{"compound": "As in the Si(001) surface at a strain of +3.5% and Ga chemical potential Δμ = −0.65 eV", "method": "VASP (PBE)", "surface energy γ [J/m2]": 1.21, "clearing chemical potential [eV]": -0.443, "margin to a phase boundary [eV]": 0.21, "segregation energy (E_segr) [eV]": -1.37}
{"compound": "Si in the Ge(001) surface at a strain of −1.5% and Bi chemical potential Δμ = −0.03 eV", "method": "VASP (PBE)", "surface energy γ [J/m2]": 0.320, "clearing chemical potential [eV]": -0.537, "average surface stress τ_avg [N/m]": -0.367, "margin to a phase boundary [eV]": 0.51, "segregation energy (E_segr) [eV]": 0.0938}